{"formula": "As14Be2Te19", "sg": "P1", "case": "far pair", "xc": "r²SCAN+D3(BJ)", "minimum distance between the two beryllium atoms [Å]": 6.389}